DFT results

Task: estimate the DFT (r2SCAN) result for Zn4CdS3Te2 [P1].
Answer: formation energy -0.76 eV per atom

Q: What does DFT (r2SCAN) give for yttrium scandium aluminum nitride (YSc₂Al₂N₅) [Cm, #8]?
A: The formation energy is -1.66 eV per atom.

Task: estimate the DFT (r2SCAN) result for LuSeF [Cmcm, #63].
Answer: formation energy -3.11 eV per atom

Q: What does hybrid DFT (HSE06) give for ScGeNO₂ [Imma, #74]?
A: The formation energy is -1.73 eV per atom.

Q: What does hybrid DFT (HSE06) give for Mg₂Zn₃Se₄Te [R3m, #160]?
A: The formation energy is -0.98 eV per atom.

Q: What does DFT (LDA) give for YInCO [R3̄m, #166]?
A: The formation energy is -1.26 eV per atom.

Q: What does DFT (LDA) give for lithium borocarbide [P6̄m2, #187]?
A: The formation energy is -0.42 eV per atom.

Q: What does MS0 give for SiC₂P₄ [Pn3̄m, #224]?
A: The formation energy is 1.70 eV per atom.